Simulation summary

Task: estimate the DFT-r2SCAN result for Bi2Hg4TaF12 (space group P1).
Answer: ρ_calc 7.51 g cm⁻³, energy above the lowest-energy combination of other phases 37 meV/atom, cohesive energy 3.64 eV per atom and density of states at the Fermi level 0.05 per eV per atom

Task: estimate the DFT-r2SCAN result for LiBe2AlGe4S8Cl8 (space group P1).
Answer: ρ_calc 2.31 g cm⁻³, energy above the lowest-energy combination of other phases 34 meV/atom and cohesive energy 3.65 eV per atom

Task: estimate the r²SCAN+rVV10 result for RbInS2 (space group C2/c).
Answer: ρ_calc 3.73 g cm⁻³, energy above the lowest-energy combination of other phases -58 meV/atom and cohesive energy 3.58 eV per atom

Q: What does r²SCAN+rVV10 give for PbSi2O6 (space group P4_2/mnm)?
A: The ρ_calc is 6.95 g cm⁻³, the energy above the lowest-energy combination of other phases is 243 meV/atom and the cohesive energy is 5.45 eV per atom.

Q: What does r²SCAN+rVV10 give for Pt3Bi2Sb (space group Cmcm)?
A: The ρ_calc is 14.11 g cm⁻³, the energy above the lowest-energy combination of other phases is -1 meV/atom, the cohesive energy is 4.66 eV per atom and the density of states at the Fermi level is 0.44 per eV per atom.

Q: What does r²SCAN+rVV10 give for LaBN2 (space group Cmc2_1)?
A: The ρ_calc is 5.54 g cm⁻³, the energy above the lowest-energy combination of other phases is 63 meV/atom and the cohesive energy is 6.59 eV per atom.

Task: estimate the DFT-PBEsol result for ScAl3N4 (space group Pmn2_1).
Answer: ρ_calc 3.35 g cm⁻³ and energy above the lowest-energy combination of other phases 117 meV/atom

Q: What does r²SCAN+rVV10 give for Ge6W8Mo3As6Te6Se2S14 (space group P3)?
A: The ρ_calc is 6.79 g cm⁻³, the energy above the lowest-energy combination of other phases is 26 meV/atom and the cohesive energy is 4.76 eV per atom.

Q: What does DFT-r2SCAN give for Mg2ZnO3 (space group Immm)?
A: The ρ_calc is 4.75 g cm⁻³, the energy above the lowest-energy combination of other phases is 30 meV/atom and the cohesive energy is 4.73 eV per atom.

Q: What does r²SCAN+rVV10 give for Zr2N2S (space group P-3m1)?
A: The ρ_calc is 5.56 g cm⁻³, the energy above the lowest-energy combination of other phases is 11 meV/atom and the cohesive energy is 6.95 eV per atom.

Task: estimate the r²SCAN+U result for NiPdO2 (space group I4122).
Answer: ρ_calc 6.96 g cm⁻³ and energy above the lowest-energy combination of other phases 93 meV/atom

Q: What does r²SCAN+rVV10 give for Sr4Bi2Te (space group I-42d)?
A: The ρ_calc is 5.86 g cm⁻³, the energy above the lowest-energy combination of other phases is -26 meV/atom and the cohesive energy is 3.60 eV per atom.